Calculated properties

[HSE] KZnP, (11-20) film, about 10 Å thick (on the ordered crystal's own axes): calculated smallest direct gap = 1.799 eV